Simulation summary

Q: What does LAK on r2SCAN geometries give for an O atom (bonded to 1 In, 1 Ga and 2 Zn; 2.80 Å from the defect) at an O vacancy holding one H (charge +1; as H on metal; the missing O was bonded to 1 Ga and 3 Zn; nearest metals Ga at 1.9 Å, Zn at 2.1 Å, Zn at 2.7 Å, Zn at 3.3 Å and Zn at 3.4 Å) in amorphous InGaZnO4 of low density (5.53 g/cm³) (remark: such values missed their lab check; a learned potential made the glass)?
A: The oxygen-17 quadrupolar coupling C_Q is 1.53 MHz.